DFT results

When ScGa2AlN4 [Cmmm] (+1% biaxial strain in the (010) plane) is calculated with mBEEF, the atomic volume is 9.7 A^3/atom.

When Mo3N [P6_322, no. 182] is calculated with rev-vdW-DF2, the ΔEf is -0.29 eV/atom.

We ran r²SCAN on RbNaCdSnS4 [I-4] and found that its electron band mass is 0.31 mₑ.

When ZnNiGaAl [P4mm, no. 99] is calculated with PBEsol, the minimum optical phonon frequency ω_min at the Γ point (imaginary modes negative) is 126.1 cm-1.

We ran PET-MAD-S 1.6 (machine-learned potential) on PbGe2Si5 [Cm, no. 8] and found that its atomic volume is 23.0 A^3/atom.

When RaHfO3 [Pm-3m, no. 221] is calculated with PET-MAD-S 1.6 (machine-learned potential), the shear modulus (VRH average) is 81.06 GPa, the Hill-averaged Young's modulus is 205.4 GPa, the elastic constant C11 is 271.1 GPa, the elastic constant C12 is 84.56 GPa, the elastic constant C44 is 73.81 GPa and the Voigt-Reuss-Hill Poisson ratio ν_VRH is 0.267.

When SrMgO2 [P3_121, no. 152] is calculated with AM05, the atomic volume is 15.5 A^3/atom.

We ran PBEsol on Ga2AlP2As [P-3m1, no. 164] (at 6 GPa) and found that its DOS near EF (about ±0.2 eV) is 0.403 states/eV per atom.

When ZnAl2S4 [P-42m, no. 111] is calculated with HSE06, the calculated band-gap energy is 4.09 eV. Experimentally, ZnAl2S4 (spinel, Fd-3m) has a band gap of 3.42 eV.

We ran PBEsol on HgZnSSe [R3m, no. 160] and found that its elastic constant C33 is 108.6 GPa, its elastic constant C44 is 18.92 GPa, its Voigt-Reuss-Hill Poisson ratio ν_VRH is 0.347, its speed of sound (longitudinal, polycrystalline) is 3.721 km s⁻¹, its isotropic aggregate VS is 1.800 km s⁻¹ and its θD from elastic constants is 209.2 K.

When Ge2SSeTe2 [Imm2] is calculated with LDA, the DOS near EF (about ±0.2 eV) is 0.540 states/eV per atom.

We ran PBEsol on ZnPbSn2P3Sb [P1, no. 1] (ε_biax = +0.5% in the (100) plane) (remark: without LO-TO splitting) and found that its highest Γ-point phonon frequency is 328 cm-1.

When ordered Hf0.5Zr0.5O2 [Pmn2_1, no. 31] (+3% axial strain along [100] at fixed cross-section) is calculated with HSE06, the calculated band-gap energy is 4.90 eV.

We ran BEEF-vdW on Ta2PtGa3 [R-3m, no. 166] (same cell size and shape as Ta2PtCu3) and found that its DOS near EF (about ±0.2 eV) is 0.345 states/eV per atom.

When YSc5Se3S3 [Cm] is calculated with PET-OMat-S (machine-learned potential), the isotropic aggregate VS is 3.385 km s⁻¹ and the θD from elastic constants is 413.5 K.

When Ba2LaTaO6 [R-3, no. 148] is calculated with revTPSS, the atomic volume is 16.2 A^3/atom.